## rhombohedral S2 Sc3 [R-3c, #167]
SevenNet-0 (machine-learned potential) results
elastic tensor component C44: 28.45 GPa
Voigt-Reuss-Hill Poisson ratio ν_VRH: 0.374
polycrystalline longitudinal elastic wave velocity v_l: 5.717 km s⁻¹
polycrystalline shear wave velocity: 2.564 km s⁻¹
elastic Debye temperature θ_D: 315.8 K

## trigonal Cd2 Hg1 S1 Se2 [P3m1, #156]
DFT (LDA) results
elastic tensor component C44: 13.96 GPa
Voigt-Reuss-Hill Poisson ratio ν_VRH: 0.375
polycrystalline longitudinal elastic wave velocity v_l: 3.544 km s⁻¹
polycrystalline shear wave velocity: 1.587 km s⁻¹
elastic Debye temperature θ_D: 178.4 K

## tetragonal As1 Br1 Sr2 [I4_1/amd, #141]
hybrid DFT (HSE06) results
elastic tensor component C44: 16.31 GPa
Voigt-Reuss-Hill Poisson ratio ν_VRH: 0.222
polycrystalline longitudinal elastic wave velocity v_l: 3.650 km s⁻¹
polycrystalline shear wave velocity: 2.181 km s⁻¹
elastic Debye temperature θ_D: 224.1 K

## tetragonal Ag1 Co1 Zr4 [P4/mcc, #124]
EAM (force field) results
elastic tensor component C44: 35.08 GPa
Voigt-Reuss-Hill Poisson ratio ν_VRH: 0.404
polycrystalline longitudinal elastic wave velocity v_l: 4.385 km s⁻¹
polycrystalline shear wave velocity: 1.761 km s⁻¹
elastic Debye temperature θ_D: 219.1 K

## tetragonal Al1 C1 Co2 Ru1 [P4/mmm, #123]
DFT (r2SCAN) results
remark: doubtful
elastic tensor component C44: 118.3 GPa
Voigt-Reuss-Hill Poisson ratio ν_VRH: 0.266

## tetragonal Ni1 Rh5 [P4/mmm, #123]
SevenNet-l3i5 (machine-learned potential) results
elastic tensor component C44: 134.4 GPa
Voigt-Reuss-Hill Poisson ratio ν_VRH: 0.332
polycrystalline longitudinal elastic wave velocity v_l: 5.683 km s⁻¹
polycrystalline shear wave velocity: 2.851 km s⁻¹
elastic Debye temperature θ_D: 396.6 K

## Ta4WMo [P4/mmm]
PET-MAD-S 1.6 (machine-learned potential) results
elastic tensor component C44: 72.81 GPa
Voigt-Reuss-Hill Poisson ratio ν_VRH: 0.320
polycrystalline longitudinal elastic wave velocity v_l: 3.979 km s⁻¹
polycrystalline shear wave velocity: 2.047 km s⁻¹
elastic Debye temperature θ_D: 263.9 K

## tetragonal Hf5 Zn3 [P4/mmm, #123]
MACE-MPA-0 (machine-learned potential) results
elastic tensor component C44: 88.99 GPa
Voigt-Reuss-Hill Poisson ratio ν_VRH: 0.327
polycrystalline longitudinal elastic wave velocity v_l: 3.824 km s⁻¹
polycrystalline shear wave velocity: 1.939 km s⁻¹
elastic Debye temperature θ_D: 241.2 K

## tetragonal Al1 Hf1 Nb1 O6 [P4_2nm, #102]
MACE-MPA-0 (machine-learned potential) results
elastic tensor component C44: 105.0 GPa
Voigt-Reuss-Hill Poisson ratio ν_VRH: 0.282
polycrystalline longitudinal elastic wave velocity v_l: 7.199 km s⁻¹
polycrystalline shear wave velocity: 3.968 km s⁻¹
elastic Debye temperature θ_D: 585.8 K

## tetragonal Se2 Zr3 [I4/mmm, #139]
PET-MAD-S 1.6 (machine-learned potential) results
elastic tensor component C44: 29.79 GPa
Voigt-Reuss-Hill Poisson ratio ν_VRH: 0.262
polycrystalline longitudinal elastic wave velocity v_l: 4.488 km s⁻¹
polycrystalline shear wave velocity: 2.550 km s⁻¹
elastic Debye temperature θ_D: 300.7 K

## FeGe2 [P42/mnm]
PET-OMat-S (machine-learned potential) results
elastic tensor component C44: 71.30 GPa
Voigt-Reuss-Hill Poisson ratio ν_VRH: 0.282

## tetragonal Ni4 Rh1 [I4/mmm, #139]
DFT (r2SCAN) results
remark: doubtful
elastic tensor component C44: 151.2 GPa
Voigt-Reuss-Hill Poisson ratio ν_VRH: 0.288
polycrystalline longitudinal elastic wave velocity v_l: 6.095 km s⁻¹
polycrystalline shear wave velocity: 3.324 km s⁻¹
elastic Debye temperature θ_D: 491.3 K

## rhombohedral Ag1 Ir1 Ni2 O6 [R3, #146]
DFT-PBEsol results
remark: doubtful
elastic tensor component C44: 21.72 GPa
Voigt-Reuss-Hill Poisson ratio ν_VRH: 0.395

## tetragonal Ga4 Ge1 Sb2 Te1 [I-42m, #121]
DFT-PBEsol results
elastic tensor component C44: 38.37 GPa
Voigt-Reuss-Hill Poisson ratio ν_VRH: 0.253
polycrystalline longitudinal elastic wave velocity v_l: 4.092 km s⁻¹
polycrystalline shear wave velocity: 2.354 km s⁻¹
elastic Debye temperature θ_D: 258.1 K

## tetragonal Al3 Co2 Zn1 [P4/mmm, #123]
SevenNet-0 (machine-learned potential) results
remark: doubtful: it relaxed to a cell whose proportions differ from the given one's by over 8%
elastic tensor component C44: 20.02 GPa
Voigt-Reuss-Hill Poisson ratio ν_VRH: 0.380
polycrystalline longitudinal elastic wave velocity v_l: 5.530 km s⁻¹
polycrystalline shear wave velocity: 2.435 km s⁻¹
elastic Debye temperature θ_D: 346.9 K

## hexagonal Cr1 Pt5 [P-62m, #189]
PET-OMat-S (machine-learned potential) results
elastic tensor component C44: 34.40 GPa
largest normal-mode wavenumber at the simulation cell's Brillouin-zone center: 174.7 cm⁻¹
Voigt-Reuss-Hill Poisson ratio ν_VRH: 0.392
polycrystalline longitudinal elastic wave velocity v_l: 3.916 km s⁻¹
polycrystalline shear wave velocity: 1.651 km s⁻¹
elastic Debye temperature θ_D: 224.4 K

## tetragonal Co1 O6 Sr2 Tc1 [I4/m, #87]
DFT-PBEsol results
remark: not the ground state
elastic tensor component C44: -200.9 GPa
maximum local spin moment: 2.486 Bohr magnetons

## rhombohedral La1 Lu1 O3 [R-3, #148]
DFT (r2SCAN) results
elastic tensor component C44: 50.02 GPa
Voigt-Reuss-Hill Poisson ratio ν_VRH: 0.330
polycrystalline longitudinal elastic wave velocity v_l: 5.063 km s⁻¹
polycrystalline shear wave velocity: 2.549 km s⁻¹
elastic Debye temperature θ_D: 340.9 K

## tetragonal Al1 Co2 Ir1 [P4/mmm, #123]
MACE-MPA-0 (machine-learned potential) results
remark: doubtful: it relaxed to a cell whose proportions differ from the given one's by over 8%
elastic tensor component C44: 152.4 GPa
Voigt-Reuss-Hill Poisson ratio ν_VRH: 0.299
polycrystalline longitudinal elastic wave velocity v_l: 5.232 km s⁻¹
polycrystalline shear wave velocity: 2.803 km s⁻¹
elastic Debye temperature θ_D: 403.6 K

## chalcopyrite CdSnAs2
rev-vdW-DF2 results
elastic tensor component C44: 28.54 GPa
Voigt-Reuss-Hill Poisson ratio ν_VRH: 0.305
polycrystalline longitudinal elastic wave velocity v_l: 3.763 km s⁻¹
polycrystalline shear wave velocity: 1.992 km s⁻¹
elastic Debye temperature θ_D: 214.2 K
observed: transverse speed of sound = 2.06 km/s, Debye temperature = 234.4 K (T -> 0 K)

## CdSn4Te5 [I4]
PET-OMAD-S (machine-learned potential) results
elastic tensor component C44: 10.33 GPa
Voigt-Reuss-Hill Poisson ratio ν_VRH: 0.295
polycrystalline longitudinal elastic wave velocity v_l: 3.204 km s⁻¹
polycrystalline shear wave velocity: 1.728 km s⁻¹
elastic Debye temperature θ_D: 184.7 K

## SrRhO6I [P312]
MACE-MPA-0 (machine-learned potential) results
elastic tensor component C44: 28.25 GPa
Voigt-Reuss-Hill Poisson ratio ν_VRH: 0.301
polycrystalline longitudinal elastic wave velocity v_l: 4.952 km s⁻¹
polycrystalline shear wave velocity: 2.643 km s⁻¹
elastic Debye temperature θ_D: 358.2 K

## tetragonal As3 Au5 Ba2 [P-4m2, #115]
PET-OMat-S (machine-learned potential) results
elastic tensor component C44: 14.32 GPa
Voigt-Reuss-Hill Poisson ratio ν_VRH: 0.376
polycrystalline longitudinal elastic wave velocity v_l: 2.927 km s⁻¹
polycrystalline shear wave velocity: 1.304 km s⁻¹
elastic Debye temperature θ_D: 150.1 K

## Pb3CdS2Se2 [R-3m]
PET-OMat-S (machine-learned potential) results
elastic tensor component C44: 23.93 GPa
Voigt-Reuss-Hill Poisson ratio ν_VRH: 0.354
polycrystalline longitudinal elastic wave velocity v_l: 3.170 km s⁻¹
polycrystalline shear wave velocity: 1.508 km s⁻¹
elastic Debye temperature θ_D: 168.8 K